180° (100) domain wall of tetragonal BaTiO₃, with a and b clamped to SrTiO3
functional: r2SCAN+rVV10
remark: this method missed its lab check
DW width 2ξ from tanh fit: 2.2 Å